Computed values

With HISS, we obtain for a carbon substitutional on oxygen in ordered Hf₀.₅Zr₀.₅O₂ [Pc] (O site, 2 Hf + 2 Zr neighbours at a mean 2.19 Å, net moment 1 μB at charge +3 and 0 μB at charge +2) (remark: it has rearranged away from the named sites; this method missed its lab check) a trap level E_t − E_v (3+/2+) of 3.59 eV and a trap depth E_c − E_t (3+/2+) of 2.91 eV.
Calculations on random substitution of aluminum by boron in cubic NiAl [Pm3̄m] (c = 11.8/100 per lattice site, or 24% relative to Al sites only, static ions, directional average) with r2SCAN + Kubo-Greenwood on PBEsol geometries (remark: the lattice partly rebuilt itself on relaxing; not fully relaxed) yield a ρ_0 of 79.2 micro-ohm cm and a residual resistivity per unit defect concentration of 6.7 μΩ cm per % of sites.
With RPBE, we obtain for O₂ on clean Ru(101̄0) (coverage 1.09 × 10¹⁴ cm⁻², molecular state) (remark: at best metastable, as a reacted form is lower in r2SCAN+rVV10) a shortest O(adsorbate)-Ru(surface) bond length of 2.17 Å.
With r2SCAN, we obtain for Si-doped Zn₂SnO₄ (P₄₁₂₂), 6.25% Si_Zn, 1.5×10²¹ cm⁻³ (periodic array of neutral dopants, site beside 4 O, at the undoped r2SCAN lattice, a competing form, moved to the site beside 6 O, site symmetry 2) (remark: not checked against measurements) a relative energy versus the ground-state form with site point symmetry 2 of 0.09 eV, a mean NN distance d_NN of Si of 1.836 Å, a shortest bond length around Si of 1.797 Å, a length of the longest bond between silicon and its nearest neighbours of 1.887 Å and a distance of Si from the ideal lattice position of 0.08 Å.
Calculations on an In atom (bonded to 5 O; 3.57 Å from the defect) at interstitial H (charge -1; as a hydroxyl; nearest metals Zn at 2.6 Å, In at 2.6 Å, Ga at 2.6 Å, Zn at 2.6 Å and Ga at 2.7 Å) in amorphous In-Ga-Zn-O (In:Ga:Zn = 5:1:3) with LAK on r2SCAN geometries (remark: such values missed their lab check, which had only other elements; a learned potential made the glass; it may ionize in a larger cell; metals trap two of the electrons, and in HSE06 such forms are almost never as stable as charge +1; includes a lasting rearrangement of the glass; the sign means little, as η is near 1) yield a ¹¹⁵In NQCC (C_Q) of -221 MHz.
With RPBE on rescaled r2SCAN geometries, we obtain for Cl trapped at a vacancy in Au [Fm-3m] (vacancies in equilibrium, under 1 bar each of HCl and H2, if no compound forms) (remark: not checked against measurements) a log10 of the chlorine solubility (atoms per host atom) at 100 °C of -34.3, a log10 of the chlorine solubility (atoms per host atom) at 400 °C of -20.9 and a log10 of the chlorine solubility (atoms per host atom) at 800 °C of -14.6.
Calculations on an O vacancy near the interface of SiO2 on Si0.5Ge0.5(001) strained to Si (5.7 Å into the amorphous SiO2 from interface 1, total charge 0, reaction: Si-Si + a free H atom → Si• + H-Si, or a bridge of H) with HISS + transition-state theory with a kT/h prefactor (remark: one path at one site in one model; not checked against measurements) yield a log10 k_r (s⁻¹, ZPE-corrected, T = 125 °C) of -11.1 and a log10 k_r (s⁻¹, ZPE-corrected, T = 400 °C) of -1.1.
Calculations on Ge on Al's site next to S on N's site in wurtzite AlN [P63mc] (charge +1, spin 1/2, about Cs symmetry, nucleus: Al with 4 N at 1.89 to 1.90 Å, 3.33 Å from the atom with the most spin) with r2SCAN on HSE06 geometries (remark: this charge is never the stable one; the isotropic part lacks core polarization) yield an isotropic component of the aluminum-27 hyperfine interaction of 34.7 MHz and a ²⁷Al dipolar hyperfine coupling b (A_∥ = a_iso + 2b) of 2.53 MHz.
Calculations on a Zn atom (bonded to 4 O at 1.95 to 2.02 Å) in a-InZnO (In:Zn = 1:2) (no defects, quench #4) with r2SCAN with semicore states (remark: such values missed their lab check; a learned potential made the glass) yield a ⁶⁷Zn quadrupolar coupling constant C_Q of -11.2 MHz.
With HSE06 ΔSCF on r2SCAN geometries, we obtain for an oxygen substitutional on carbon next to a nitrogen substitutional on carbon in 4H-SiC (4H polytype, charge -1, on the C site with 4 Si at 1.89 Å and the C site with 4 Si at 1.88 to 1.90 Å, atom: Si with 1 O at 1.64 Å, 2 C at 1.87 to 1.89 Å and 2 Si at 2.34 to 2.64 Å, 1.6 Å from the defect) (remark: such values missed their lab check; the frozen core may make Si's shifts 10 to 20% too large) a Si 2p core-level shift relative to the same site in the perfect crystal of -0.83 eV and a Si 2p binding energy minus its site-averaged value in the defect-free lattice of -0.85 eV.
Calculations on the reaction Hf(cyclo[CCHCHCHCH])(CH3)2(Cp)* → Hf(CH3)2(Cp)* + cyclo[CCHCHCHCH]* on Si-terminated HfSi(210) (axes b < c < a) with rev-vdW-DF2 (remark: this method puts whole depositions too far uphill; an adsorbate's ring lies on the surface, and has nearly left its metal) yield a reaction energy with each species adsorbed separately of -0.68 eV.
Calculations on an adlayer of CHC on Al/Cu-terminated η2-CuAl(001) (axes b < c < a) (1.23 nm² cell) with RPBE//rev-vdW-DF2 (remark: not checked against measurements; the surface itself rearranges; at best metastable in rev-vdW-DF2; may be far too high, as forms that rebuild the surface were set aside) yield an adsorbate formation energy averaged over the layer, 12.2 nm⁻², with chemical potentials set by CH₄(g) and H₂(g) of 4.74 eV.
Calculations on an In atom (with a share of the trapped electrons; neighbours O at 2.23, 2.23 and 2.33 Å; nearest metal Zn at 2.84 Å; 2.91 Å from the defect) at interstitial H (charge -1; as a hydroxyl; nearest metals Ga at 2.3 Å, Ga at 2.4 Å, In at 2.8 Å, In at 2.8 Å and Zn at 2.9 Å) in amorphous In-Ga-Zn-O (In:Ga:Zn = 1:1:2) with r2SCAN (remark: not checked against measurements; a learned potential made the glass; it may ionize in a larger cell; metals trap two of the electrons, and in HSE06 such forms are almost never as stable as charge +1; includes a lasting rearrangement of the glass; without the cell's charged background, about 0.2 eV higher per unit of positive charge; with the core hole its sign may differ) yield an initial-state In 1s core-level binding energy shift relative to the In average in the defect-free film of 0.45 eV and an initial-state In 1s core-level shift (CLS) from the same atom's binding energy in the pristine structure of 0.15 eV.
With ωB97X-D3(BJ), we obtain for gaseous Co(CH3O)Cl an electric dipole moment of 2.95 D.
With optB88-vdW//rev-vdW-DF2, we obtain for adsorbed MoCl₄ reacting with adsorbed Si to give adsorbed MoCl₃ plus adsorbed SiCl on the Si-terminated (112) surface of tetragonal MoSi₂ precovered with 16.9 Si per nm² (1.24 nm² of surface per periodic cell) (remark: the same calculation in rev-vdW-DF2 missed its lab check on clean surfaces' barriers; the surface itself rearranges; the layer rearranges into a lower form than its reference; the layer has a lower arrangement that the search missed) an E_a relative to separately adsorbed reactants of 0.57 eV.
Calculations on hafnium diffusion by exchange with a vacancy in hexagonal Ti₂AlC [P6₃/mmc] (on the Al sublattice, in a pair with one Al vacancy) with PBEsol on r2SCAN geometries (remark: the same calculation in r2SCAN missed its lab check; an upper bound) yield a diffusion activation energy at constant vacancy concentration of 0.97 eV.
Calculations on a Zn atom (bonded to 4 O; 2.41 Å from the defect) at interstitial H (charge -1; as H on metal; nearest metals Zn at 1.6 Å, In at 1.9 Å, Zn at 2.4 Å, Zn at 3.1 Å and Zn at 3.4 Å) in a-InZnO (In:Zn = 1:3) with HSE06 on r2SCAN geometries (remark: such values missed their lab check; a learned potential made the glass; usually not the lowest form at this charge; the sign means little, as η is near 1) yield a ⁶⁷Zn quadrupolar coupling constant C_Q of 30.5 MHz.
Calculations on the reaction SiClF* → SiCl* + F* on Si-terminated ZrSi2(021) (axes c < a < b) with optB88-vdW//rev-vdW-DF2 (remark: the same calculation in rev-vdW-DF2 missed its lab check) yield an activation energy from the adsorbed reactant of 0.62 eV.
With optB88-vdW on rev-vdW-DF2 geometries, we obtain for an ordered monolayer of the amine C12H27N (R-NH2 → RNH2*, R = dodecyl) on adsorbate-free Nb(110) surface (molecular coverage 5.21 nm⁻², 2 per periodic cell) (remark: this kind of calculation missed its lab check; such changes were mostly too negative; noisy by about 0.05 eV) a Φ_coated − Φ_uncoated of -2.79 eV.
Calculations on a silicon substitutional on zirconium next to a lanthanum substitutional on zirconium in monoclinic ZrO₂ [P2₁/c] (charge state 0, total spin 1/2, approximate point group C1) with r2SCAN on HSE06 geometries (remark: a lower, rearranged state exists) yield a total spin population on the La atoms of 0.01 electrons, a total spin population on the O atoms of 1.02 electrons, a total spin population on the Si atoms of 0.00 electrons and a total spin population on the Zr atoms of -0.02 electrons.
With r2SCAN, we obtain for interstitial H near the interface of monoclinic ZrO2(001) on amorphous SiO2 (0.4 Å into the amorphous SiO2 from interface 1, bonded to 1 O at charge +1, bonded to 2 Zr at charge -1, Fermi level at the VBM of monoclinic ZrO2, against H2 molecules) (remark: one site in one model; its depth differs with its charge; not checked against measurements) a ΔH_f (q = -1) of 3.98 eV.
With PBEsol, we obtain for the band of the bend of OH bonded to two Hf (the highest in wavenumber of 4 such; one mode per cell) at the reacting site before the step O-H* + O-MoO2Cl* → (O)2MoO2* + HCl (earlier: MoO2Cl2 binds at O-H and loses Cl as HCl) on hydroxylated m-HfO₂(1̄11) with 2.3 terminal and 2.3 bridging OH groups per nm² (cell covering 1.3 square nanometres) (remark: not checked against measurements; other bonds also changed, which the equation doesn't show) a surface-normal component of the infrared intensity per cell of 0.0 km/mol.
Calculations on H₂_ad on the RhAl(110) facet terminated by both Al and Rh and already bearing CH₃ at a surface density of 8.9 nm⁻² (1.01 nm² of surface per periodic cell) with r2SCAN+rVV10//rev-vdW-DF2 (remark: the same calculation in rev-vdW-DF2 missed its lab check on clean surfaces; it may split as it lands; it binds differently on the clean surface) yield an adsorption energy penalty vs. the clean surface (positive = weaker binding) of 0.66 eV.
Calculations on the reaction ScHCp2* + H* → ScCp2* + H2* on Al/Sc-terminated Al3Sc(111) with harmonic transition-state theory on r2SCAN+rVV10//rev-vdW-DF2 (remark: the same calculation in rev-vdW-DF2 missed its lab check on barriers; an adsorbate's ring lies on the surface, and has nearly left its metal; only an estimate, as no saddle converged) yield a log10 of the forward reaction rate per site in s⁻¹ at unit coverages and 200 °C of -1.1, a log10 of the forward reaction rate per site in s⁻¹ at unit coverages and 300 °C of 1.4 and a log10 of the forward reaction rate per site in s⁻¹ at unit coverages and 400 °C of 3.1.